Al1 Hf1 Mg2 (P4/mmm, No. 123) (with the lattice vectors of Mg2HfIn) was studied in LDA (VWN), where its density of states within about 0.2 eV of the Fermi level equals 0.469 states/eV per atom and its mean Fermi velocity equals 4.982 10⁵ m/s.